Computed values

## SrFe2O4 (P21, no. 4), (110) facet
r2SCAN+U results
surface energy per unit area: 1.1 J/m^2